Simulation summary

the aqueous cleavage of the Ge-O bond of Ge(OH)2F-OGe(OH)3 (a cluster model of GeO2) by HF with H3O⁺, 3 further explicit waters, etchant at 1 mol/L, its parts already together, associative path | ωB97M-V/SMD//B3LYP-D4 (remark: this method missed its lab check) | reactant complex (RC) electronic energy relative to infinitely separated reactants: -67.3 kJ/mol | ΔE‡_el (separated reactants → TS1, Ge-F bond formation): -49.4 kJ/mol | electronic energy of intermediate 1 (adduct) referenced to the infinitely separated reactants: -84.6 kJ/mol | ΔE_elec of the H-transfer transition state TS2 vs. separated reactants: -70.9 kJ/mol | Eel(INT2, adduct) − Eel(separated reactants): -79.3 kJ/mol | electronic energy ΔE of the product complex referenced to the free reactants: -89.4 kJ/mol
gaseous Zn(NEt2)2 | PBE0-D3(BJ) | interatomic distance between the central zinc atom and the nitrogen atom of the ligand: 1.801 Å | IAO partial charge of the central Zn atom: 1.34 e | net Bader charge on the Zn center: 1.07 e
bare Ru(0001) surface, band of the O-H stretch of OH bonded to three Ru (one mode per cell) at the reacting site after the step H2O → OH* + H* (H2O dissociates at a bond to H), 1.0 nm² per periodic cell | rev-vdW-DF2 (remark: not checked against measurements; the product may have lower forms) | IR intensity per cell with the field normal to the surface: 34 km/mol
diffusion of the W self-interstitial along the (114)[1-10] symmetric tilt grain boundary in C11b WSi2 | RPBE (remark: not checked against measurements) | E_segr vs the same defect in bulk WSi2 (<0 = bound): -5.53 eV